Calculated properties

[HSE06 ΔSCF on r²SCAN+rVV10 geometries] amorphous Al2O3 surface at a coverage of 7.2 OH per nm², C atom (bonded to O and 2 C; C-O 1.25 Å, C-C 1.39 to 1.54 Å) of intact adsorbed hexafluoroacetylacetone (enol), 0.90 nm⁻² coverage (remark: its lab check passed, but had no case like this; one small patch, and a learned potential made the glass; the surface is metastable, as it has a lower form; less sure, as electrons probably drifted into a level that the hole pulls down): core-level C 1s binding energy (from the vacuum level of the adsorbate-free surface, calibrated to one measured line) = 293.38 eV
[HSE06 on r²SCAN geometries] amorphous In-Zn oxide (In:Zn = 1:1), O atom (bonded to 1 In and 3 Zn; 3.56 Å from the defect) at an O vacancy (charge +2; the missing O was bonded to 1 In and 3 Zn; nearest metals Zn at 2.3 Å, Zn at 2.3 Å, Zn at 2.5 Å, In at 2.5 Å and Zn at 3.0 Å) (remark: such values missed their lab check; a learned potential made the glass): quadrupole coupling C_Q of ¹⁷O = 2.19 MHz
[rev-vdW-DF2] CHC adsorbed on Rh(211) already carrying 5.6 O adatoms per square nanometre, 1.07 nm² surface supercell (remark: the search may have missed a lower arrangement of the layer): net Bader charge on the adsorbate = -0.37 e, work function change on adsorption = -0.04 eV, highest harmonic wavenumber of the adsorbate = 3023 cm-1
[LAK on r²SCAN geometries] InGaZnO4 quenched into the amorphous state at 3 K ps⁻¹, O atom (bonded to 1 In, 1 Ga and 2 Zn; 3.32 Å from the defect) at an O vacancy holding one H (charge +1; as H on metal; the missing O was bonded to 1 In and 2 Ga; nearest metals Ga at 1.5 Å, Ga at 2.0 Å, In at 2.5 Å, In at 3.2 Å and Ga at 3.6 Å) (remark: such values missed their lab check; a learned potential made the glass; includes a lasting rearrangement of the glass): quadrupole coupling C_Q of ¹⁷O = -3.31 MHz
[PBEsol ΔSCF on r²SCAN geometries] alpha-quartz SiO2 in P3221, As-for-Si substitution (As_Si), charge +1, atom: Si with 4 O at 1.60 to 1.68 Å, 3.1 Å from the defect (remark: such values missed their lab check; the frozen core may make Si's shifts 10 to 20% too large): core-level Si 2p binding-energy shift (relative to the perfect crystal) = 1.17 eV
[HSE] N-vacancy defect near the interface between Al2O3 and GaN(0001), in the GaN, 1.5 Å away from interface 1 with Al2O3, gallium face (0001) (remark: one site in one model; one charge is only metastable; this method missed its lab check): transition level above valence band of GaN (-1/-2) = 4.12 eV, transition level above valence band of GaN (-1/-3) = 4.09 eV, transition level above valence band of GaN (-2/-3) = 4.05 eV
[B2GP-PLYP-D3(BJ)//ωB97X-D3(BJ)] splitting of a free MoOClBr molecule into neutral MoClBr and O fragments (remark: not checked against measurements): bond dissociation energy at 0 K = 6.89 eV
[scalar-relativistic r²SCAN] isolated neutral Y–Tl atom pair, lowest state found, impact parameter b = 0, vs. Ecm (remark: not checked against measurements; lacks spin-orbit coupling, which matters here): distance of closest approach (at 1 eV) = 2.275 Å, distance of closest approach (at 3 eV) = 2.122 Å, distance of closest approach (at 10 eV) = 1.852 Å, distance of closest approach (at 30 eV) = 1.565 Å, distance of closest approach (at 100 eV) = 1.245 Å